Simulation summary

Experimentally, NbN0.75 (alloy) has a resistivity of 109 μΩ cm (300 K). r2SCAN meta-GGA predicts that tetragonal Nb4N3 has an a-axis resistivity at room temperature of 33 μΩ·cm and a ρc(300 K) of 44 μΩ·cm.
r2SCAN meta-GGA gives ZnAl4O7 (C2/c) (at 300 K) a median heat-carrier speed in the most thermally conductive direction of 3.9 km/s and a median relaxation time τ of the heat carriers in the direction of maximum thermal conductivity of 13 ps.
r2SCAN+rVV10 predicts that TaOBr2Cl (C2/m) has a vib. free energy (50 K) of 36 meV per atom, a vib. free energy (100 K) of 31 meV per atom, a vib. free energy (200 K) of 9 meV per atom, a vib. free energy (298 K) of -22 meV per atom, a vib. free energy (600 K) of -161 meV per atom and a vib. free energy (1000 K) of -403 meV per atom.
r2SCAN+rVV10 gives B2S2O9 (C2) a maximum phonon wavenumber of 1456 cm-1, a maximum ωLO(Γ) of 1456 cm-1, an average phonon frequency ⟨ω⟩ of 634 cm-1, a θD (from mean phonon frequency) of 1216 K, a largest phonon band gap of 55 cm-1 and a zero-point energy of 117.9 meV per atom.